First-principles data

Task: estimate the LDA result for the (311) surface of L12 NbRu3 (Pm-3m) (3.5 Å film).
Answer: density of states N(E) averaged over approximately E<sub>F</sub> ± 0.2 eV 1.644 states/eV per atom

Q: What does r2SCAN give for the neutral point defect Vac<sub>Te</sub> (next to 1 Cd, 1 Hg and 2 Mg) in monoclinic MgCd<sub>2</sub>HgTe<sub>4</sub> (Pm, #6) (32-atom cell, from the pure elements)?
A: The ΔE<sub>f</sub> is 2.24 eV.